Simulation summary

* cubic BiLa4Te3 in Pm-3m: DFT-r2SCAN magnetic moment per atom 0.00 Bohr magnetons per atom
* TaNbMoSi6 in P2/m: DFT-r2SCAN magnetic moment per atom 0.00 Bohr magnetons per atom
* cubic Re4TaLi in F-43m: DFT-r2SCAN magnetic moment per atom 0.00 Bohr magnetons per atom
* cubic KSb2O4 in Fd-3m: r²SCAN+rVV10 magnetic moment per atom 0.14 Bohr magnetons per atom
* monoclinic ordered Sr2.5Ca0.5SnSe2S2 in Cm: r²SCAN+rVV10 magnetic moment per atom 0.00 Bohr magnetons per atom
* trirutile zinc tantalate: DFT-r2SCAN magnetic moment per atom 0.00 Bohr magnetons per atom
* rhombohedral YKO2 in R-3m: DFT-PBEsol magnetic moment per atom 0.00 Bohr magnetons per atom
* orthorhombic ordered K2AgIn0.25Al0.75As2 in Pccm: r²SCAN+rVV10 magnetic moment per atom 0.00 Bohr magnetons per atom
* trigonal YTmO2Cl2 in P3m1: r²SCAN+D4 (remark: 4f moments left out) magnetic moment per atom 0.00 Bohr magnetons per atom
* tetragonal PdCs4 in I4/mmm: r²SCAN+rVV10 magnetic moment per atom 0.00 Bohr magnetons per atom
* orthorhombic Pb3GaInTl in Pmmn: DFT-r2SCAN magnetic moment per atom 0.00 Bohr magnetons per atom
* BaMo3Te3 in P63/m: r²SCAN+rVV10 magnetic moment per atom 0.00 Bohr magnetons per atom
* ZrB2 in I41/amd: DFT-r2SCAN magnetic moment per atom 0.00 Bohr magnetons per atom
* Rh11VO18 in Pc: r²SCAN+U magnetic moment per atom 0.00 Bohr magnetons per atom
* tetragonal indium mononitride (InN) in P42/mnm: DFT-r2SCAN magnetic moment per atom 0.00 Bohr magnetons per atom
* hexagonal AlHfMgB6 in P6mm: DFT-r2SCAN magnetic moment per atom 0.00 Bohr magnetons per atom
* rhombohedral MgSc2B4N in R-3m: DFT-r2SCAN magnetic moment per atom 0.00 Bohr magnetons per atom
* monoclinic VNa5S4 in P21/m: DFT-HSE06 magnetic moment per atom 0.00 Bohr magnetons per atom
* monoclinic SnTi2HfO7 in Cm: DFT-r2SCAN magnetic moment per atom 0.00 Bohr magnetons per atom
* orthorhombic Cu3Ni5Mn2Gd2 in Cmc21: DFT-r2SCAN magnetic moment per atom 0.50 Bohr magnetons per atom
* tetragonal NH4ZnF3 in P-4m2: r²SCAN+rVV10 magnetic moment per atom 0.00 Bohr magnetons per atom
* tetragonal Si11As4 in P-4m2: DFT-r2SCAN magnetic moment per atom 0.00 Bohr magnetons per atom
* triclinic Ag6Ge6Sb5AsSe18 in P1: DFT-r2SCAN magnetic moment per atom 0.00 Bohr magnetons per atom
* Cr2C in Pbcn: DFT-r2SCAN magnetic moment per atom 0.00 Bohr magnetons per atom